Computed values

Task: estimate the r2SCAN with spin–orbit coupling result for AlAu₂Hf₃ in Fd3̄m (r2SCAN structure).
Answer: product ρλ of resistivity and mean free path (constant mean free path) 35.1 ×10⁻¹⁶ Ω m²

Task: estimate the r2SCAN with spin–orbit coupling result for LaRh3Si2 in P6/mmm (r2SCAN structure).
Answer: product ρλ of resistivity and mean free path (constant mean free path, along a) 41.5 ×10⁻¹⁶ Ω m², product ρλ of resistivity and mean free path (constant mean free path, along c) 8.32 ×10⁻¹⁶ Ω m² and product ρλ of resistivity and mean free path (constant mean free path, from the conductivity's mean over directions) 17.8 ×10⁻¹⁶ Ω m²

Q: What does DFT-PBEsol give for hcp zinc metal in P6₃/mmc (r2SCAN structure)?
A: The product ρλ of resistivity and mean free path (constant mean free path, along a) is 9.99 ×10⁻¹⁶ Ω m², the product ρλ of resistivity and mean free path (constant mean free path, along c) is 7.88 ×10⁻¹⁶ Ω m² and the product ρλ of resistivity and mean free path (constant mean free path, from the conductivity's mean over directions) is 9.17 ×10⁻¹⁶ Ω m².

Q: What does r2SCAN with spin–orbit coupling give for Nb₃SnS₆ in P6₃22 (r2SCAN structure)?
A: The product ρλ of resistivity and mean free path (constant mean free path, along a) is 25.8 ×10⁻¹⁶ Ω m², the product ρλ of resistivity and mean free path (constant mean free path, along c) is 351 ×10⁻¹⁶ Ω m² and the product ρλ of resistivity and mean free path (constant mean free path, from the conductivity's mean over directions) is 37.3 ×10⁻¹⁶ Ω m².

Task: estimate the LAK result for Rh₂BaSi₂ in P2₁/c (r2SCAN structure, axes b < c < a).
Answer: product ρλ of resistivity and mean free path (constant mean free path, from the conductivity's mean over directions) 35.6 ×10⁻¹⁶ Ω m²

Task: estimate the LAK result for Ga₉Pt₂Y₃ in Immm (r2SCAN structure, axes a < b < c).
Answer: product ρλ of resistivity and mean free path (constant mean free path, along a) 16.0 ×10⁻¹⁶ Ω m², product ρλ of resistivity and mean free path (constant mean free path, along b) 18.1 ×10⁻¹⁶ Ω m², product ρλ of resistivity and mean free path (constant mean free path, along c) 35.4 ×10⁻¹⁶ Ω m² and product ρλ of resistivity and mean free path (constant mean free path, from the conductivity's mean over directions) 20.5 ×10⁻¹⁶ Ω m²

Task: estimate the r2SCAN with spin–orbit coupling result for YCuPb in P63mc (r2SCAN structure).
Answer: product ρλ of resistivity and mean free path (constant mean free path, along a) 67.5 ×10⁻¹⁶ Ω m², product ρλ of resistivity and mean free path (constant mean free path, along c) 147 ×10⁻¹⁶ Ω m² and product ρλ of resistivity and mean free path (constant mean free path, from the conductivity's mean over directions) 82.3 ×10⁻¹⁶ Ω m²

Task: estimate the hybrid DFT (HSE06) result for HfP2 in Pnma (r2SCAN structure, axes b < a < c).
Answer: product ρλ of resistivity and mean free path (constant mean free path, along a) 46.4 ×10⁻¹⁶ Ω m², product ρλ of resistivity and mean free path (constant mean free path, along b) 67.5 ×10⁻¹⁶ Ω m², product ρλ of resistivity and mean free path (constant mean free path, along c) 119 ×10⁻¹⁶ Ω m² and product ρλ of resistivity and mean free path (constant mean free path, from the conductivity's mean over directions) 67.0 ×10⁻¹⁶ Ω m²

Task: estimate the DFT-PBEsol result for CaCuP in P63/mmc (r2SCAN structure) (remark: it has a gap, or nearly one, in some functional, so may be no metal).
Answer: product ρλ of resistivity and mean free path (constant mean free path, along a) 115 ×10⁻¹⁶ Ω m², product ρλ of resistivity and mean free path (constant mean free path, along c) 215 ×10⁻¹⁶ Ω m² and product ρλ of resistivity and mean free path (constant mean free path, from the conductivity's mean over directions) 136 ×10⁻¹⁶ Ω m²

Q: What does DFT (r2SCAN) give for IrNb in P4/mmm (remark: not checked against measurements; the phonons aren't converged; the lattice has imaginary phonons at 295 K in one or more functionals)?
A: The product ρλ of resistivity and mean free path (constant mean free path, along a) is 5.72 ×10⁻¹⁶ Ω m², the product ρλ of resistivity and mean free path (constant mean free path, along c) is 6.24 ×10⁻¹⁶ Ω m² and the product ρλ of resistivity and mean free path (constant mean free path, averaged over directions) is 5.89 ×10⁻¹⁶ Ω m².

Q: What does LAK give for cubic Laves phase LuAl₂ in Fd3̄m (r2SCAN structure)?
A: The product ρλ of resistivity and mean free path (constant mean free path) is 14.0 ×10⁻¹⁶ Ω m².

Q: What does hybrid DFT (HSE06) give for parkerite-type Bi₂Ni₃S₂ (r2SCAN structure, axes c < b < a)?
A: The product ρλ of resistivity and mean free path (constant mean free path, from the conductivity's mean over directions) is 21.4 ×10⁻¹⁶ Ω m².

Task: estimate the r2SCAN with spin–orbit coupling result for C15 Ni₂Hf in Fd3̄m (r2SCAN structure).
Answer: product ρλ of resistivity and mean free path (constant mean free path) 16.6 ×10⁻¹⁶ Ω m²

Q: What does LAK give for BaPd4B in Pnma (r2SCAN structure, axes b < a < c)?
A: The product ρλ of resistivity and mean free path (constant mean free path, along a) is 19.5 ×10⁻¹⁶ Ω m², the product ρλ of resistivity and mean free path (constant mean free path, along b) is 34.0 ×10⁻¹⁶ Ω m², the product ρλ of resistivity and mean free path (constant mean free path, along c) is 64.6 ×10⁻¹⁶ Ω m² and the product ρλ of resistivity and mean free path (constant mean free path, from the conductivity's mean over directions) is 31.2 ×10⁻¹⁶ Ω m².

Task: estimate the hybrid DFT (HSE06) result for Ga₈Ag₃Y₃ in Immm (r2SCAN structure, axes a < b < c).
Answer: product ρλ of resistivity and mean free path (constant mean free path, along a) 28.6 ×10⁻¹⁶ Ω m², product ρλ of resistivity and mean free path (constant mean free path, along b) 50.5 ×10⁻¹⁶ Ω m², product ρλ of resistivity and mean free path (constant mean free path, along c) 30.5 ×10⁻¹⁶ Ω m² and product ρλ of resistivity and mean free path (constant mean free path, from the conductivity's mean over directions) 34.3 ×10⁻¹⁶ Ω m²

Task: estimate the DFT (r2SCAN) result for RhNb₃ in Pm3̄n (r2SCAN structure).
Answer: product ρλ of resistivity and mean free path (constant mean free path) 14.8 ×10⁻¹⁶ Ω m²

Task: estimate the DFT (r2SCAN) result for Sc5Re2C7 in Cmmm (r2SCAN structure, axes c < a < b).
Answer: product ρλ of resistivity and mean free path (constant mean free path, along a) 16.5 ×10⁻¹⁶ Ω m², product ρλ of resistivity and mean free path (constant mean free path, along b) 142 ×10⁻¹⁶ Ω m², product ρλ of resistivity and mean free path (constant mean free path, along c) 25.1 ×10⁻¹⁶ Ω m² and product ρλ of resistivity and mean free path (constant mean free path, from the conductivity's mean over directions) 27.9 ×10⁻¹⁶ Ω m²

Q: What does hybrid DFT (HSE06) give for LuHCl in R3̄m (r2SCAN structure) (remark: without dispersion, so weakly bound layers or chains may lie too far apart)?
A: The product ρλ of resistivity and mean free path (constant mean free path, along a) is 63.2 ×10⁻¹⁶ Ω m², the product ρλ of resistivity and mean free path (constant mean free path, along c) is 1070 ×10⁻¹⁶ Ω m² and the product ρλ of resistivity and mean free path (constant mean free path, from the conductivity's mean over directions) is 92.1 ×10⁻¹⁶ Ω m².

Q: What does DFT (r2SCAN) give for In₄Rb in I4/mmm (r2SCAN structure)?
A: The product ρλ of resistivity and mean free path (constant mean free path, along a) is 17.4 ×10⁻¹⁶ Ω m², the product ρλ of resistivity and mean free path (constant mean free path, along c) is 50.3 ×10⁻¹⁶ Ω m² and the product ρλ of resistivity and mean free path (constant mean free path, from the conductivity's mean over directions) is 22.2 ×10⁻¹⁶ Ω m².

Task: estimate the LAK result for TlPd₅Se in P4/mmm (r2SCAN structure).
Answer: product ρλ of resistivity and mean free path (constant mean free path, along a) 20.7 ×10⁻¹⁶ Ω m², product ρλ of resistivity and mean free path (constant mean free path, along c) 21.5 ×10⁻¹⁶ Ω m² and product ρλ of resistivity and mean free path (constant mean free path, from the conductivity's mean over directions) 21.0 ×10⁻¹⁶ Ω m²

Q: What does r2SCAN with spin–orbit coupling give for Sn₅Rh₃Y₂ in Cmc2₁ (r2SCAN structure, axes a < c < b)?
A: The product ρλ of resistivity and mean free path (constant mean free path, along a) is 10.7 ×10⁻¹⁶ Ω m², the product ρλ of resistivity and mean free path (constant mean free path, along b) is 96.7 ×10⁻¹⁶ Ω m², the product ρλ of resistivity and mean free path (constant mean free path, along c) is 38.9 ×10⁻¹⁶ Ω m² and the product ρλ of resistivity and mean free path (constant mean free path, from the conductivity's mean over directions) is 23.2 ×10⁻¹⁶ Ω m².

Q: What does LAK give for Pd5Pb3 in C2/c (r2SCAN structure, axes c < b < a)?
A: The product ρλ of resistivity and mean free path (constant mean free path, from the conductivity's mean over directions) is 17.9 ×10⁻¹⁶ Ω m².

Q: What does LAK give for Sn₂Nb in Fddd (r2SCAN structure, axes a < b < c)?
A: The product ρλ of resistivity and mean free path (constant mean free path, along a) is 21.4 ×10⁻¹⁶ Ω m², the product ρλ of resistivity and mean free path (constant mean free path, along b) is 16.4 ×10⁻¹⁶ Ω m², the product ρλ of resistivity and mean free path (constant mean free path, along c) is 27.4 ×10⁻¹⁶ Ω m² and the product ρλ of resistivity and mean free path (constant mean free path, from the conductivity's mean over directions) is 20.8 ×10⁻¹⁶ Ω m².

Task: estimate the LAK result for ScCuSi in Pnma (r2SCAN structure, axes b < a < c).
Answer: product ρλ of resistivity and mean free path (constant mean free path, along a) 58.1 ×10⁻¹⁶ Ω m², product ρλ of resistivity and mean free path (constant mean free path, along b) 30.3 ×10⁻¹⁶ Ω m², product ρλ of resistivity and mean free path (constant mean free path, along c) 30.1 ×10⁻¹⁶ Ω m² and product ρλ of resistivity and mean free path (constant mean free path, from the conductivity's mean over directions) 35.9 ×10⁻¹⁶ Ω m²